Computed values

## Sr₃Zn₆Sb₅As (#157)
PBEsol results
density of states within about 0.4 eV of the Fermi level: 0.062 states/eV per atom
energy of mixing from SrZn2Sb2 and SrZn2As2 in the P-3m1 structure: 6.271 meV/atom

## HfTa₂Ge₂Si₄, (001) slab, ~13 Å thick, indexed on the ordered crystal's axes
LDA results
density of states within about 0.2 eV of the Fermi level: 0.500 states/eV per atom

## Co₂Cu(001) surface (#10), 12.3 Å slab
PBE results
net moment: 1.14 μB per atom

## Li₂Ag₅ (#12)
PBE results
lattice constant a: 9.683 Å
lattice constant b: 2.894 Å
lattice constant c: 8.602 Å
density: 7.661 g/cm³
mean distance to the nearest neighbour: 2.816 Å
β of the conventional cell: 95.74 °

## CoPd₃Ni₂ (#12)
PET-OMat-S (machine-learned potential) results
volume: 13.3 Å³ per atom

## K5Ba2Sb3, (100) film, about 9 Å thick (on the ordered crystal's own axes)
LDA results
work function: 1.87 eV

## RhNiAl2 (P4/mmm), (110) surface, 8.4 Å film
revPBE results
remark: doubtful: it includes the strain energy of another functional's geometry
surface energy: 1.62 J/m²

## magnesium tin nitride (#160)
r²SCAN results
volume: 14.1 Å³ per atom

## SnMgTiTe₄ (#160), two-dimensional structure, 1L nanosheet
rev-vdW-DF2 results
remark: doubtful: it includes the strain energy of another functional's geometry
energy of formation: -0.43 eV per atom

## copper indium disulfide(11-20) surface (#156), 5.9 Å slab
PBE+D3(BJ) results
remark: doubtful: it includes the strain energy of another functional's geometry
surface energy: 0.55 J/m²

## Ga2Al3As5 (Imm2), (100) surface, 6.1 Å film
LDA results
ionization potential: 5.44 eV

## ordered CdSe₀.₇₅S₀.₂₅ (#215)
r²SCAN results
energy of mixing from CdSe and CdS in the F-43m structure: 4.025 meV/atom